DFT results

SevenNet-l3i5 (machine-learned potential) gives Al4PtRh2 [C2/m, #12] an atomic volume of 15.1 Å³ per atom.

HSE06 predicts that ordered Na0.75Li0.25TiIrSn [P-43m, #215] has an atomic volume of 16.2 Å³ per atom.

r²SCAN gives AgIr4Rh2 [Amm2, #38] an atomic volume of 14.5 Å³ per atom.

HSE06 predicts that HNSr [Cmcm, #63] has an atomic volume of 15.0 Å³ per atom.